{"formula": "Ge8SiSn3", "sg": "P3m1, no. 156", "xc": "GGA-PBEsol", "VRH shear modulus G [GPa]": 32.52, "polycrystalline Young's modulus (Hill) [GPa]": 82.55, "c11 [GPa]": 103.1, "c12 [GPa]": 43.55, "c13 [GPa]": 28.56, "c33 [GPa]": 130.0}
{"formula": "PdSe2", "sg": "Pa-3", "case": "at 4 GPa", "xc": "GGA-PBEsol", "VRH shear modulus G [GPa]": 28.11, "polycrystalline Young's modulus (Hill) [GPa]": 78.09, "Poisson's ratio (Hill)": 0.389, "polycrystalline longitudinal sound velocity [km/s]": 4.443, "transverse wave speed c_T in a polycrystalline solid [km/s]": 1.893, "Debye temperature from elastic constants [K]": 240.2}
{"formula": "AlNb4", "sg": "C2/m, no. 12", "xc": "PET-OMat-S (machine-learned potential)", "VRH shear modulus G [GPa]": 40.11, "polycrystalline Young's modulus (Hill) [GPa]": 110.7, "Poisson's ratio (Hill)": 0.380, "polycrystalline longitudinal sound velocity [km/s]": 5.280, "transverse wave speed c_T in a polycrystalline solid [km/s]": 2.327, "Debye temperature from elastic constants [K]": 299.1}
{"formula": "HgSiSr", "sg": "P6_3/mmc, no. 194", "xc": "HSE06", "VRH shear modulus G [GPa]": 35.69, "polycrystalline Young's modulus (Hill) [GPa]": 86.42, "c11 [GPa]": 126.8, "c12 [GPa]": 28.86, "c13 [GPa]": 26.16, "c33 [GPa]": 60.13}
{"formula": "Ag2SiTe4Zn", "sg": "I-42m, no. 121", "xc": "PET-OMat-S (machine-learned potential)", "VRH shear modulus G [GPa]": 15.71, "polycrystalline Young's modulus (Hill) [GPa]": 41.63, "c11 [GPa]": 52.55, "c12 [GPa]": 31.84, "c13 [GPa]": 33.70, "c33 [GPa]": 54.45}
{"formula": "Cd2Ru", "sg": "P4/mmm, no. 123", "xc": "GGA-PBEsol", "VRH shear modulus G [GPa]": 42.81, "polycrystalline Young's modulus (Hill) [GPa]": 113.0, "c11 [GPa]": 191.6, "c12 [GPa]": 14.66, "c13 [GPa]": 88.51, "c33 [GPa]": 198.6}
{"formula": "ordered V3W0.5Mo0.5", "sg": "P4/mmm, no. 123", "xc": "PET-OMAD-S (machine-learned potential)", "VRH shear modulus G [GPa]": 27.50, "polycrystalline Young's modulus (Hill) [GPa]": 78.73, "c11 [GPa]": 226.3, "c12 [GPa]": 192.3, "c13 [GPa]": 153.7, "c33 [GPa]": 267.8}
{"formula": "Hf2Mo2CN3", "sg": "P4/mmm", "xc": "SevenNet-0 (machine-learned potential)", "VRH shear modulus G [GPa]": 71.70, "polycrystalline Young's modulus (Hill) [GPa]": 199.5, "c11 [GPa]": 564.0, "c12 [GPa]": 273.4, "c13 [GPa]": 148.9, "c33 [GPa]": 510.6}
{"formula": "Ba2O5RbTa", "sg": "Immm, no. 71", "xc": "SevenNet-l3i5+D3(BJ) (machine-learned potential)", "VRH shear modulus G [GPa]": 35.54, "polycrystalline Young's modulus (Hill) [GPa]": 93.36, "Poisson's ratio (Hill)": 0.314, "polycrystalline longitudinal sound velocity [km/s]": 4.537, "transverse wave speed c_T in a polycrystalline solid [km/s]": 2.365, "Debye temperature from elastic constants [K]": 300.4}
{"formula": "TaV3CN", "sg": "Imm2", "xc": "PET-OMAD-S (machine-learned potential)", "VRH shear modulus G [GPa]": 89.41, "polycrystalline Young's modulus (Hill) [GPa]": 234.9, "Poisson's ratio (Hill)": 0.314, "polycrystalline longitudinal sound velocity [km/s]": 6.180, "transverse wave speed c_T in a polycrystalline solid [km/s]": 3.220, "Debye temperature from elastic constants [K]": 474.6}
{"formula": "AcLiPb2Se4", "sg": "I4/mmm, no. 139", "xc": "SevenNet-l3i5 (machine-learned potential)", "VRH shear modulus G [GPa]": 21.13, "polycrystalline Young's modulus (Hill) [GPa]": 53.69, "c11 [GPa]": 99.80, "c12 [GPa]": 15.14, "c13 [GPa]": 13.22, "c33 [GPa]": 72.30}
{"formula": "HfSc2Cu3Al6", "sg": "C2/m", "xc": "PET-MAD-S 1.6 (machine-learned potential)", "VRH shear modulus G [GPa]": 65.97, "polycrystalline Young's modulus (Hill) [GPa]": 160.8, "max. Γ phonon freq. (computed cell) [cm^-1]": 386.6, "energy relative to the composition-weighted average of HfCuAl2 and ScCuAl2 in their P4/mmm forms [meV/atom]": -6.323, "Poisson's ratio (Hill)": 0.219, "polycrystalline longitudinal sound velocity [km/s]": 5.827}